Crystal  Case  Method  Remark  Result
threefold-coordinated Si atom with one dangling bond and three Si neighbours, near the interface between Al2O3 and Si(001)  0.5 Å into the Si from interface 2, the lower (001) face of Si against Al2O3, total charge 0, reaction: Si-H + H2O → Si-OH + H2  r2SCAN meta-GGA  one path at one site in one model; not checked against measurements  transition state (TS) energy with the non-interacting neutral passivated defect and H2O gas molecule as the reference 1.38 eV; final-state energy E_FS measured from the neutral passivated site and gas-phase H2O at infinite separation -0.76 eV
threefold-coordinated Ge atom with one dangling bond and three Ge neighbours, near the interface between Al2O3 and Ge(001)  0.7 Å into the Ge from interface 1, the upper (001) face of Ge against Al2O3, total charge 0, reaction: Ge-H + H2O → Ge-OH + H2  r2SCAN+rVV10  one path at one site in one model; an end point may not be fully relaxed; more than one step, with one saddle converged; not checked against measurements  transition state (TS) energy with the non-interacting neutral passivated defect and H2O gas molecule as the reference 1.14 eV